According to r2SCAN, Li4SnSe4 (Pnma) has a b-axis electron effective mass of 0.40 m_0, an effective mass of electrons along the crystallographic c axis of 1.6 m_0 and an electron effective mass along a of 2.5 m_0.
At the r2SCAN level, Ag2RbF3 (Pmmn) shows a b-axis electron effective mass of 0.46 m_0, an effective mass of electrons along the crystallographic c axis of 0.48 m_0 and an electron effective mass along a of 0.61 m_0.